First-principles data

r²SCAN gives a neutral Ga vacancy defect (site 1 of 3) in rhombohedral Ga7N3As4 in R3, #146 (42-atom cell) (remark: doubtful) a total spin moment per cell of 1.075 μ_B.
PBEsol predicts that a neutral Ni vacancy defect (next to 10 Ni and 2 Sn) in rhombohedral Ni5Sn in R32, #155 (24-atom cell) (remark: doubtful) has a total spin moment per cell of 1.833 μ_B.